Computed values

## Si(111), with one Cl on each top Si atom, then modified (Cl replaced by F: 0.9 per nm²), recoil ejection of F from the surface, kick along the outward normal to the F atom, which has 1 F-Si bond to the surface and lies 0.46 Å below the highest atom, 1.15 nm² cell at 0 K
RPBE on r2SCAN geometries results
remark: the same calculation in r2SCAN missed its lab check on differences between elements' cohesive energies
neutral F removal energy at frozen geometry: 5.50 eV